- silanol-terminated alpha-cristobalite SiO₂ (101) surface, 4.9 OH nm⁻², all single silanols, etch step (*CH2)(*O)2SiF + HF(g) + H2O(g) → (*O)2SiF2 + *CH3 + H2O(g) (HF breaking the Si-C back bond, with H2O as the proton's relay; CH2 in place of one of the site's O neighbours), A = 1.63 nm² per surface cell: ωB97M-V//r2SCAN+rVV10 (remark: not checked against measurements) initial-state coadsorption energy E_coads for both molecules (negative values indicate binding) -1.18 eV, reaction energy at infinite separation of both reactants and products -0.48 eV, energy of reaction at the most favorable site found, from isolated reactants to desorbed products -0.56 eV, E(adsorbed products) − E(separated reactants) -1.02 eV, E_des of the gaseous product 0.54 eV